Relaxed structures from a DFT study of the ligand transfer F* + Sn(acac)2 → acac* + SnF(acac), which hands acac to a top Zn atom (originally bonded to 5 F) on ZnF2(110)

They can include metastable forms and reference structures, such as a clean host or a free molecule. Learned potentials proposed many of the starting structures, and made any amorphous part.

A slab (C10F96H14O4SnZn48), relaxed in r2SCAN+rVV10 with the first 40 atoms held:
173
Lattice="13.2354 0 0 6.6177 12.4841 0 0 0 27.5" pbc="T T F"
F 0.038 0 6
F 6.654 0 6
F 6.655 3.121 6
F 13.273 3.121 6
F 6.655 6.242 6
F 13.272 6.242 6
F 6.656 9.364 6
F 13.272 9.363 6
F 4.474 1.561 6.997
F 11.092 1.561 6.997
F 4.474 4.682 6.997
F 11.091 4.682 6.997
F 4.474 7.803 6.997
F 11.091 7.803 6.997
F 11.091 10.924 6.997
F 17.709 10.924 6.997
Zn 6.56 1.561 7.133
Zn 13.178 1.561 7.133
Zn 6.56 4.682 7.133
Zn 13.178 4.682 7.133
Zn 6.56 7.803 7.133
Zn 13.178 7.803 7.133
Zn 6.56 10.924 7.133
Zn 13.178 10.924 7.133
F 2.024 1.561 7.246
F 8.642 1.561 7.245
F 8.642 4.682 7.246
F 15.259 4.682 7.246
F 8.642 7.803 7.246
F 15.259 7.803 7.245
F 8.642 10.924 7.246
F 15.259 10.924 7.246
Zn 3.267 0 7.311
Zn 9.885 0 7.311
Zn 3.267 3.121 7.311
Zn 9.884 3.121 7.311
Zn 9.884 6.242 7.311
Zn 16.502 6.242 7.311
Zn 9.884 9.363 7.311
Zn 16.502 9.363 7.311
F 13.081 9.36 8.549
F 6.461 0.002 8.557
F 13.078 -0.001 8.553
F 6.463 3.123 8.555
F 13.081 3.123 8.554
F 6.464 6.244 8.557
F 13.081 6.244 8.554
F 6.468 9.361 8.56
F 10.025 0.005 9.26
F 3.399 3.118 9.261
F 10.02 3.151 9.264
F 3.394 6.24 9.263
F 10.009 6.275 9.292
F 10.006 9.328 9.293
F 16.626 9.365 9.263
F 10.014 12.457 9.263
F 1.316 1.557 10.431
F 7.936 1.56 10.434
F 14.558 4.681 10.437
F 14.562 10.939 10.419
Zn 3.307 1.552 10.531
Zn 9.925 1.57 10.53
Zn 13.235 3.117 10.548
F 7.931 4.683 10.464
Zn 6.612 6.242 10.546
Zn 13.228 6.237 10.543
F 7.936 7.799 10.511
F 14.555 7.798 10.453
Zn 16.541 7.804 10.549
Zn 13.23 9.375 10.527
F 7.928 10.923 10.466
Zn 19.848 12.482 10.548
Zn 6.613 0.005 10.562
Zn 6.618 3.12 10.55
Zn 3.307 4.678 10.552
Zn 9.927 4.716 10.589
F 5.285 7.803 10.647
Zn 6.615 9.361 10.555
Zn 9.923 10.891 10.588
Zn 16.541 10.928 10.554
F 5.294 1.564 10.666
F 11.913 1.562 10.665
F 5.287 4.67 10.655
F 11.928 4.678 10.681
Zn 9.928 7.799 10.706
F 11.934 7.802 10.707
F 11.92 10.932 10.666
F 18.522 10.929 10.656
F 3.215 0.024 11.826
F 9.837 0.005 11.849
F 3.203 3.12 11.848
F 9.832 3.1 11.829
F 9.881 6.196 11.937
F 16.464 6.242 11.853
F 9.858 9.402 11.934
F 16.458 9.363 11.855
F 6.641 6.219 12.545
F 13.463 9.425 12.512
F 0.097 0.014 12.558
F 6.78 0.023 12.571
F 6.735 3.103 12.559
F 13.411 3.099 12.552
F 13.45 6.203 12.563
F 6.654 9.379 12.556
F 11.28 7.808 13.672
Zn 3.368 0.01 13.771
Zn 3.313 3.126 13.794
Zn 9.959 3.113 13.771
F 11.249 4.61 13.845
Zn 3.366 6.245 13.796
Zn 13.288 7.843 13.793
Zn 16.566 9.364 13.8
F 11.244 10.981 13.827
Zn 16.578 12.481 13.795
F 4.59 1.587 13.909
F 11.211 1.551 13.913
F 4.566 4.665 13.913
Zn 6.667 4.679 13.931
F 4.576 7.818 13.948
Zn 6.686 7.798 13.949
F 8.698 7.768 13.854
F 17.819 10.922 13.927
Zn 13.29 1.536 13.965
Zn 6.669 1.57 13.999
F 8.736 4.638 14.035
Zn 13.278 4.651 13.954
Zn 10.024 6.252 14.002
Zn 9.99 9.359 13.98
Zn 6.673 10.921 13.959
Zn 13.275 10.948 13.994
F 8.722 11.002 14.012
F 2.135 1.565 14.125
F 8.756 1.552 14.128
F 15.35 7.782 14.102
F 15.368 10.923 14.135
F 15.347 4.711 14.151
F 6.614 3.146 15.137
F 13.242 3.101 15.118
F 6.559 6.231 15.106
F 13.077 6.296 15.099
F 13.223 9.326 15.069
F 6.637 9.357 15.126
F 19.826 12.473 15.147
F 6.602 0.016 15.154
O 10.027 9.2 15.941
O 10.22 6.378 16.041
H 8.224 4.626 16.351
H 8.27 10.999 16.576
C 9.048 9.021 16.722
C 9.102 6.519 16.75
Sn 12.097 7.093 17.093
C 8.566 7.737 17.093
H 12.774 2.437 17.247
C 8.481 5.249 17.21
C 8.415 10.231 17.335
O 12.686 5.063 17.45
H 7.676 7.715 17.706
H 9.211 4.688 17.8
H 7.578 5.419 17.791
H 7.465 10.009 17.813
H 9.112 10.628 18.08
C 13.037 2.873 18.213
H 14.119 3.018 18.187
C 12.37 4.205 18.345
H 12.773 2.195 19.021
O 10.945 6.7 18.96
C 11.474 4.43 19.396
C 10.818 5.638 19.652
H 11.289 3.608 20.073
H 8.882 5.992 20.436
C 9.875 5.74 20.815
H 9.82 4.822 21.395
H 10.186 6.566 21.457

A slab (C10F96H14O4SnZn48), relaxed in r2SCAN+rVV10 with the first 40 atoms held:
173
Lattice="13.2354 0 0 6.6177 12.4841 0 0 0 27.5" pbc="T T F"
F 0.038 0 6
F 6.654 0 6
F 6.655 3.121 6
F 13.273 3.121 6
F 6.655 6.242 6
F 13.272 6.242 6
F 6.656 9.364 6
F 13.272 9.363 6
F 4.474 1.561 6.997
F 11.092 1.561 6.997
F 4.474 4.682 6.997
F 11.091 4.682 6.997
F 4.474 7.803 6.997
F 11.091 7.803 6.997
F 11.091 10.924 6.997
F 17.709 10.924 6.997
Zn 6.56 1.561 7.133
Zn 13.178 1.561 7.133
Zn 6.56 4.682 7.133
Zn 13.178 4.682 7.133
Zn 6.56 7.803 7.133
Zn 13.178 7.803 7.133
Zn 6.56 10.924 7.133
Zn 13.178 10.924 7.133
F 2.024 1.561 7.246
F 8.642 1.561 7.245
F 8.642 4.682 7.246
F 15.259 4.682 7.246
F 8.642 7.803 7.246
F 15.259 7.803 7.245
F 8.642 10.924 7.246
F 15.259 10.924 7.246
Zn 3.267 0 7.311
Zn 9.885 0 7.311
Zn 3.267 3.121 7.311
Zn 9.884 3.121 7.311
Zn 9.884 6.242 7.311
Zn 16.502 6.242 7.311
Zn 9.884 9.363 7.311
Zn 16.502 9.363 7.311
F 6.465 9.358 8.547
F 6.471 0.001 8.556
F 6.466 3.125 8.555
F 13.08 3.123 8.551
F 6.467 6.244 8.552
F 13.083 6.243 8.554
F 13.085 9.365 8.557
F 19.704 12.482 8.552
F 10.004 0.007 9.259
F 3.397 3.117 9.258
F 10 3.162 9.266
F 3.396 6.239 9.262
F 9.982 6.276 9.3
F 9.986 9.331 9.303
F 16.631 9.368 9.262
F 10.011 12.437 9.266
F 1.314 1.569 10.439
F 14.553 4.678 10.448
F 14.557 7.804 10.44
Zn 13.236 0.005 10.549
Zn 3.305 1.54 10.514
F 7.933 1.564 10.451
Zn 9.923 1.578 10.524
Zn 13.22 3.124 10.543
F 7.924 4.678 10.493
Zn 6.605 6.238 10.532
Zn 13.22 6.245 10.544
F 7.924 7.798 10.526
Zn 16.537 7.806 10.548
Zn 6.61 9.372 10.52
F 7.933 10.926 10.472
F 14.557 10.927 10.452
F 5.293 1.55 10.65
F 11.91 1.561 10.64
Zn 6.605 3.115 10.55
Zn 3.299 4.677 10.551
F 5.284 4.673 10.647
Zn 9.917 4.727 10.609
F 5.286 7.803 10.646
Zn 13.225 9.362 10.551
Zn 9.925 10.867 10.63
Zn 16.54 10.933 10.552
F 18.522 10.941 10.632
Zn 13.23 12.482 10.553
F 11.911 4.684 10.663
Zn 9.919 7.803 10.717
F 11.916 7.807 10.684
F 11.92 10.923 10.681
F 3.216 0.025 11.825
F 9.848 0.015 11.847
F 3.246 3.11 11.837
F 9.87 3.098 11.835
F 16.465 6.243 11.848
F 16.479 9.37 11.85
F 9.869 6.215 11.971
F 9.866 9.368 11.986
F 13.352 3.112 12.55
F 6.636 6.218 12.54
F 13.387 6.235 12.534
F 6.648 9.413 12.509
F 0.084 0.033 12.559
F 6.784 0.019 12.564
F 6.676 3.088 12.563
F 13.423 9.368 12.551
Zn 3.351 0.007 13.768
Zn 9.958 0.003 13.792
Zn 3.372 3.125 13.78
Zn 9.967 3.103 13.781
Zn 16.533 6.253 13.795
Zn 6.639 7.836 13.797
Zn 16.59 9.376 13.796
F 11.238 10.971 13.776
F 4.6 1.57 13.934
F 8.686 4.586 13.922
F 11.22 4.63 13.943
Zn 6.66 4.665 13.942
Zn 13.29 4.685 13.921
F 4.579 7.786 13.916
F 11.226 7.756 13.881
Zn 13.284 10.934 13.947
F 17.821 10.938 13.925
Zn 6.672 1.56 13.988
F 11.209 1.553 13.953
Zn 13.3 1.563 13.979
F 4.592 4.712 13.961
Zn 9.941 6.223 14.047
F 8.667 7.798 13.985
Zn 13.257 7.831 13.95
Zn 6.675 10.954 13.962
F 8.71 10.986 13.981
F 8.744 1.55 14.124
F 2.145 1.576 14.091
F 15.377 4.663 14.054
F 15.368 7.844 14.097
Zn 9.998 9.368 14.099
F 15.366 10.931 14.115
F 0.007 0.011 15.147
F 6.588 0 15.145
F 6.587 3.133 15.15
F 13.276 3.133 15.116
F 6.688 6.287 15.089
F 13.389 6.256 15.071
F 6.564 9.351 15.057
F 13.153 9.392 15.117
O 9.559 6.097 16.085
O 9.863 9.209 16.097
H 11.256 11.575 16.054
H 9.48 11.844 16.145
H 11.851 4.074 16.401
H 12.003 5.823 16.543
C 10.365 11.48 16.681
C 10.015 5.114 16.842
C 11.49 4.953 16.94
Sn 7.987 7.428 16.894
C 10.125 10.039 17.037
H 6.57 2.798 17.446
C 9.203 4.247 17.54
H 10.504 12.102 17.562
O 7.232 5.526 17.728
C 7.831 4.418 17.83
H 9.694 3.391 17.986
H 11.758 4.811 17.988
C 7.034 3.256 18.326
C 10.216 9.699 18.393
O 9.528 7.41 18.503
H 7.659 2.506 18.806
H 6.246 3.594 18.996
C 10.06 8.445 19.011
H 10.548 10.496 19.043
H 11.385 7.554 20.4
C 10.565 8.277 20.417
H 10.924 9.206 20.853
H 9.777 7.849 21.038
